r²SCANh gives CsKTl$_2$Se$_4$ (space group I422) (ordered I422 structure with 33% unlike-atom pairs) (remark: doubtful: it includes the strain energy of another functional's geometry) an E − E(I422 order, 100% unlike pairs) of -5.004 meV atom⁻¹.